First-principles data

An O atom (bonded to 2 Ga and 1 Zn at 1.80 to 2.01 Å) in amorphous In-Ga-Zn oxide (In:Ga:Zn = 2:2:1) (defect-free, quenched sample 4) was studied in r2SCAN with semicore states (remark: such values missed their lab check; a learned potential made the glass; the sign means little, as η is near 1), where its C_Q(¹⁷O) equals 3.65 MHz.
An O atom (bonded to 1 In and 2 Ga; 3.28 Å from the defect) at an O vacancy (charge 0; the missing O was bonded to 2 In and 2 Ga; nearest metals Ga at 1.5 Å, Ga at 1.9 Å, In at 2.4 Å, In at 2.5 Å and Zn at 3.5 Å) in amorphous multicomponent oxide with In, Ga and Zn cations in a mole ratio of 4:2:3 was studied in LAK on r2SCAN geometries (remark: such values missed their lab check; a learned potential made the glass; it may ionize in a larger cell), where its C_Q(¹⁷O) equals 5.31 MHz.
Within HSE06 on r2SCAN geometries, an O atom (bonded to 3 In and 1 Zn; to 2 In and 1 Zn without the defect; 2.65 Å from the defect) at an O vacancy holding two H (charge 0; as two H on metals; the missing O was bonded to 2 In and 1 Zn; nearest metals In at 2.0 Å, In at 2.4 Å, Zn at 3.2 Å, Ga at 3.3 Å and Ga at 3.6 Å) in glassy InGaZnO$_4$ (remark: such values missed their lab check; a learned potential made the glass) is found to have a C_Q(¹⁷O) of 2.50 MHz.
An O atom (bonded to 4 Zn; 3.50 Å from the defect) at interstitial H (charge -1; as a hydroxyl; nearest metals Zn at 2.2 Å, Zn at 2.3 Å, Zn at 2.4 Å, Zn at 2.6 Å and In at 2.8 Å) in amorphous indium-zinc oxide (1:3 In:Zn) was studied in LAK on r2SCAN geometries (remark: such values missed their lab check; a learned potential made the glass; it may ionize in a larger cell; metals trap two of the electrons, and in HSE06 such forms are almost never as stable as charge +1), where its C_Q(¹⁷O) equals 4.91 MHz.
An O atom (bonded to 1 In, 2 Ga and 1 Zn at 1.86 to 2.20 Å) in amorphous multicomponent oxide with In, Ga and Zn cations in a mole ratio of 1:3:2 (defect-free, quenched sample 2) was studied in r2SCAN (remark: such values missed their lab check; a learned potential made the glass), where its C_Q(¹⁷O) equals -3.23 MHz and its η$_Q$ equals 0.87.
Within LAK on r2SCAN geometries, an O atom (bonded to 4 In; 2.93 Å from the defect) at interstitial H (charge -1; as H on metal; nearest metals In at 1.8 Å, In at 2.1 Å, In at 2.8 Å, In at 2.8 Å and In at 2.8 Å) in amorphous multicomponent oxide with In, Ga and Zn cations in a mole ratio of 10:1:1 (remark: such values missed their lab check; a learned potential made the glass; usually not the lowest form at this charge) is found to have a C_Q(¹⁷O) of -1.38 MHz.
Within r2SCAN, an O atom (bonded to 1 In and 2 Ga; 2.95 Å from the defect) at an O vacancy holding one H (charge +1; as H on metal; the missing O was bonded to 1 In, 1 Ga and 1 Zn; nearest metals Ga at 1.7 Å, Zn at 2.1 Å, In at 2.1 Å, In at 3.6 Å and In at 3.8 Å) in amorphous multicomponent oxide with In, Ga and Zn cations in a mole ratio of 2:1:1 (remark: such values missed their lab check; a learned potential made the glass) is found to have a C_Q(¹⁷O) of 4.72 MHz and a η$_Q$ of 0.60.
An O atom (bonded to 3 Ga and 1 Zn at 1.87 to 2.03 Å) in amorphous multicomponent oxide with In, Ga and Zn cations in a mole ratio of 1:3:6 (defect-free, quenched sample 2) was studied in r2SCAN with semicore states (remark: such values missed their lab check; a learned potential made the glass), where its C_Q(¹⁷O) equals -2.03 MHz.
Within HSE06 on r2SCAN geometries, an O atom (bonded to 3 In and 1 Zn at 1.94 to 2.32 Å) in amorphous multicomponent oxide with In, Ga and Zn cations in a mole ratio of 2:1:3 (defect-free, quenched sample 1) (remark: such values missed their lab check; a learned potential made the glass; the sign means little, as η is near 1) is found to have a C_Q(¹⁷O) of 2.26 MHz.
An O atom (bonded to 1 In and 2 Ga; 3.84 Å from the defect) at interstitial H (charge +1; as a hydroxyl; nearest metals In at 2.5 Å, Ga at 2.5 Å, In at 2.6 Å, Ga at 3.0 Å and Ga at 3.0 Å) in amorphous multicomponent oxide with In, Ga and Zn cations in a mole ratio of 1:2:1 was studied in r2SCAN (remark: such values missed their lab check; a learned potential made the glass; includes a lasting rearrangement of the glass), where its C_Q(¹⁷O) equals 4.71 MHz and its η$_Q$ equals 0.63.
An O atom (bonded to 4 Zn; 3.13 Å from the defect) at an O vacancy (charge +2; the missing O was bonded to 4 Zn; nearest metals Zn at 1.9 Å, Zn at 2.4 Å, Zn at 2.7 Å, Zn at 2.8 Å and Ga at 3.1 Å) in amorphous gallium-zinc oxide (1:5 Ga:Zn) was studied in LAK on r2SCAN geometries (remark: such values missed their lab check; a learned potential made the glass; includes a lasting rearrangement of the glass), where its C_Q(¹⁷O) equals -2.23 MHz.
An O atom (bonded to 2 In and 2 Zn; 3.76 Å from the defect) at interstitial H (charge +1; as a hydroxyl; nearest metals In at 2.6 Å, In at 2.7 Å, In at 2.7 Å, Zn at 2.9 Å and Ga at 3.0 Å) in amorphous multicomponent oxide with In, Ga and Zn cations in a mole ratio of 3:1:2 was studied in LAK on r2SCAN geometries (remark: such values missed their lab check; a learned potential made the glass; the structure isn't a minimum in HSE06), where its C_Q(¹⁷O) equals 2.32 MHz.
An O atom (bonded to 3 In; 3.56 Å from the defect) at an O vacancy (charge +2; the missing O was bonded to 3 In; nearest metals In at 2.2 Å, In at 2.6 Å, In at 2.7 Å, In at 3.4 Å and In at 3.7 Å) in glassy In$_2$O$_3$ was studied in HSE06 on r2SCAN geometries (remark: such values missed their lab check; a learned potential made the glass; includes a lasting rearrangement of the glass), where its C_Q(¹⁷O) equals 5.16 MHz.
An O atom (bonded to 3 In and 1 Zn; 3.66 Å from the defect) at interstitial H (charge -1; as a hydroxyl; nearest metals In at 2.3 Å, In at 2.7 Å, Zn at 2.8 Å, In at 2.8 Å and Zn at 3.0 Å) in amorphous indium-zinc oxide (1:1 In:Zn) was studied in LAK on r2SCAN geometries (remark: such values missed their lab check; a learned potential made the glass; it may ionize in a larger cell; metals trap two of the electrons, and in HSE06 such forms are almost never as stable as charge +1; includes a lasting rearrangement of the glass), where its C_Q(¹⁷O) equals 2.19 MHz.
Within r2SCAN, an O atom (bonded to 3 Ga; 2.93 Å from the defect) at an O vacancy (charge 0; the missing O was bonded to 2 Ga and 2 Zn; nearest metals Ga at 1.4 Å, Ga at 1.6 Å, Zn at 2.1 Å, Zn at 2.6 Å and Ga at 3.4 Å) in amorphous gallium-zinc oxide (2:1 Ga:Zn) (remark: such values missed their lab check; a learned potential made the glass) is found to have a C_Q(¹⁷O) of 5.77 MHz and a η$_Q$ of 0.19.
Within HSE06 on r2SCAN geometries, an O atom (bonded to 3 In and 1 Zn at 2.08 to 2.35 Å) in amorphous multicomponent oxide with In, Ga and Zn cations in a mole ratio of 5:1:3 (defect-free, quenched sample 2) (remark: such values missed their lab check; a learned potential made the glass; the sign means little, as η is near 1) is found to have a C_Q(¹⁷O) of -2.87 MHz.